Simulation summary

DD-PBE0 on HSE06 geometries predicts that an Al dopant on a Si site next to an Y dopant on a Zr site in zircon-type ZrSiO4 (charge -1, spin 1/2, about Cs symmetry, nucleus: O with 1 Si at 1.63 Å and 2 Zr at 2.13 to 2.31 Å, 2.74 Å from the atom with the most spin, mean of 2 alike) has a ¹⁷O isotropic hyperfine coupling constant of -6.60 MHz, a ¹⁷O anisotropic HFCC A_aniso (A∥ = A_iso + 2A_aniso) of -5.93 MHz, an electric quadrupole interaction constant eQV_zz/h of O-17 of 2.89 MHz and a spin-up minus spin-down electron count in the atom's Voronoi cell of 0.031 electrons.